Computed values

Ca3EuTi8F40 (space group Cm) by PBE0 => cell volume per atom 16.2 Å³/atom